Simulation summary

the study of adsorption in HSE06 (starting from r2SCAN's structures) gives the (021) surface of NaHf3N4 [Cmmm] an adsorption energy E_ads of H at the HSE06 level of -0.28 eV, an adsorption energy E_ads of S at the HSE06 level of -1.20 eV and a hydrogen adsorption energy minus sulfur adsorption energy with the HSE06 hybrid functional of 0.92 eV.
r2SCAN gives intermetallic GdFe3Al9 [C2/m] a heat of formation of -0.34 eV per atom.